| compound | symmetry | theory | remark | result |
|---|---|---|---|---|
| AsLiNiO4 | No. 63 | r²SCAN+U | - | maximum atomic magnetic moment μ_max 1.72 Bohr magnetons; magnetization 0.00 T; min(E_non-FM) − EFM -7 meV per magnetic atom |
| Lu2IrAl | Fm-3m | DFT-PBE | - | formation enthalpy -0.62 eV atom⁻¹ |
| Au5Cs7O2 | No. 71 | r²SCAN+rVV10 | - | modulus of elasticity in shear 9 GPa; E-modulus 24 GPa |
| Cl3MgTl | No. 221 | DFT (r2SCAN) | - | formation enthalpy -1.78 eV atom⁻¹ |
| Cu2ZnTcO6 | P-1 | DFT (r2SCAN) | - | V/N 10.8 Å^3/atom |
| BaBi2Ca2 | No. 164 | DFT-PBE | - | net magnetic moment μ 0.00 μB/atom |
| F5IPbSn2 | No. 8 | r²SCAN+rVV10 | - | formation enthalpy -2.19 eV atom⁻¹ |
| MnMoCl6 | P1 | r²SCAN+U+rVV10 | the magnetic order is undecided | net magnetic moment μ 0.00 μB/atom |
| Co2Li11N7 | No. 1 | DFT (r2SCAN) | - | theoretical minimum direct energy gap 0.25 eV |
| FeLiS2 | No. 8 | DFT (r2SCAN) | - | formation enthalpy -0.83 eV atom⁻¹ |
| Li5BiO5 | C2/m | r²SCANh | - | net magnetic moment μ 0.00 μB/atom |
| Cs2BaTe2 | P-3m1 | hybrid DFT (HSE06) | - | theoretical E_gap 2.71 eV |